LDA gives the (110) facet of HfS4Sn in Imma, #74 (10.4 Å thick film) (remark: doubtful: it includes the strain energy of another functional's geometry) a γ_surf of 0.6 J/m².
GGA-PBEsol predicts that the V_Al[0] defect in aluminum antimonide (AlSb) in Cmcm, #63 (calculated in a cell of 32 atoms) has a density of electronic states g(E) within roughly 0.4 eV on either side of the Fermi level of 0.366 states/eV per atom.